B hopping along Si⁴⁺-O-Si⁴⁺ in amorphous SiO2, model A (across 1: Si-O-Si 119°) / HSE06 (CP2K, on relaxed structures, mesh: 1) / migration barrier 0.87 eV
a Σ17(223) grain boundary in Co with N in hole 1 / r2SCAN (our DFT code, mesh ang: 32, transmission mesh ang: 130) / specific resistance 0.919 fΩ m²
Si-site P at the junction of amorphous Ti0.33(Si,Ge)0.67 with Si0.5Ge0.5 (sample no. 2, layer 1, site no. 1, local environment: 2 Ge, 2 Si) / HSE06 (VASP, unrelaxed, k points: 2, spin: True) / segregation energy from the bulk -0.99 eV / shift of the electron barrier -0.369 eV
B substituting for Si in plane 1 (site 1, 4 Si neighbors) at the a-Ni0.50Si0.50/Si interface, sample 3 / HSE06 (our DFT code, unrelaxed, k points: 3) / segregation energy from the bulk -0.24 eV / shift of the electron barrier 0.256 eV
O* on the Ni(111)-supported Co monolayer with +1% applied strain / the mean of r2SCAN and BEEF-vdW / O adsorption energy at 1/4 ML -2.70 eV / change in work function at 1/4 ML 0.54 eV / energy of swapping the top two layers under oxygen 0.059 eV/atom
Si-site B at the junction of amorphous Ti0.33Si0.67 with Si (sample no. 1, layer 2, site no. 4, local environment: 1 Ti, 4 Si) / r2SCAN (our DFT code, unrelaxed) / segregation energy from the bulk -0.53 eV / shift of the electron barrier 0.240 eV
oxygen adlayer formed by exposing W(110) to 17 langmuirs of O2 at 350 K / kinetic Monte Carlo on r2SCAN (VASP) / oxygen coverage 0.34 ML
O2 on (110)-oriented vanadium with an oxygen adlayer of 1/2 monolayer / the mean of r2SCAN and BEEF-vdW / O2 dissociation barrier 0.00 eV / O2 dissociative adsorption energy -8.32 eV / work function before O2 arrives 5.43 eV
Σ27(115) copper grain boundary with oxygen occupying interstice 1 / r2SCAN (our DFT code, on a learned potential's structure, mesh ang: 32) / segregation energy per defect -0.91 eV
Sb for Si in plane 4 (site 1, with 4 Si as neighbours) at a contact of amorphous Mo0.33Si0.67 on Si, sample 2 / r2SCAN (our DFT code, on VASP's structure) / segregation energy from the bulk -0.5 eV / shift of the electron barrier -0.747 eV
O adsorbed on monolayer Ru on Pt(111) after exposure to 7 L of O2 at 600 K / kinetic Monte Carlo on r2SCAN (VASP) / oxygen coverage 0.20 ML
In for Ge in plane 3 (site 4, with 1 Ti, 1 Ge and 3 Si as neighbours) at a contact of amorphous Ti0.33(Si,Ge)0.67 on Si0.5Ge0.5, sample 4 / r2SCAN (VASP, relaxed) / segregation energy from the bulk -0.56 eV / shift of the electron barrier 0.437 eV / volume added by the dopant 6.50 Å³
oxygen adlayer formed by exposing Zr(0001) to 34.5 langmuirs of O2 at 450 K / kinetic Monte Carlo on r2SCAN (VASP) / oxygen coverage 0.51 ML
Ga substituting for Ge in the amorphous Ti0.50(Si,Ge)0.50 contact film on Si0.5Ge0.5 (site 11 with 4 Ti, 2 Ge and 1 Si neighbors, wide sample 4) / HSE06 + spin-orbit coupling / segregation energy from the bulk -0.92 eV / shift of the electron barrier 0.014 eV
Σ5 (310) symmetric tilt grain boundary in molybdenum / r²SCAN / boundary energy 1.83 J/m² / excess volume 0.254 Å / specific resistance 0.64 fΩ m²
P_Si defect at film site 13 of Si/a-Ti0.50Si0.50 interface sample 8 (coordination environment: 6 Ti, 1 Si) / HSE06 (VASP, unrelaxed, k points: 2) / segregation energy from the bulk -1.35 eV / shift of the electron barrier -0.02 eV